{"formula": "amorphous HfO2 with 6.7 OH/nm²", "case": "reaction C7H5O2* + H* → PhCOOH at a full inhibitor layer of benzoic acid (bound by PhCOOH + OH* → C7H5O2* + H2O; 5.0 per nm²), 1.19 nm² cell", "xc": "transition-state theory on HSE06-D3(BJ)//r2SCAN+rVV10", "remark": "r2SCAN+rVV10 missed its lab check on layers' densities and losses; one patch of a glass that a learned potential made; the loss may only thin the layer", "log10 of the net rate per site in s⁻¹, ignoring competing reactions (150 °C)": -0.3, "log10 of the net rate per site in s⁻¹, ignoring competing reactions (250 °C)": 3.5, "log10 of the net rate per site in s⁻¹, ignoring competing reactions (350 °C)": 6.0, "log10 of the net rate per site in s⁻¹, ignoring competing reactions (450 °C)": 7.7}